freestanding HfO2 membrane with (-101) faces and 8 cation layers, derived from the monoclinic P21/c polymorph, H2O adsorbed on both faces, 4 per 35 Å² on each by r2SCAN+rVV10 (remark: not checked against measurements) -> ΔE vs. bulk m-phase (P21/c) and free H2O at 0 K -162.0 meV per cation
free-standing (100) slab of tetragonal (P42/nmc) Hf0.5Zr0.5O2 with 8 cation layers, indexed using lattice parameters 3.6, 3.6 and 5.2 Å, alternating planes of hafnium and zirconium, uptake of 1 H2O per 37 Å² cell on each face by r2SCAN on r2SCAN+rVV10 geometries (remark: not checked against measurements; it may have no barrier to the lower form; only metastable) -> ΔE vs. bulk m-phase (P21/c) and free H2O at 0 K 315.3 meV per cation
freestanding (010)-oriented ZrO2 thin film 6 cation layers thick, cut from the ferroelectric orthorhombic Pca2_1 phase, polar axis [001], H2O-covered surfaces (4 H2O/27 Å² each) by one-shot HSE06 on r2SCAN+rVV10 orbitals and geometries (remark: not checked against measurements) -> ΔE vs. bulk m-phase (P21/c) and free H2O at 0 K -104.4 meV per cation, polymorph energy of the bulk from which the slab was cut, measured from the monoclinic (P21/c) bulk 62.4 meV per cation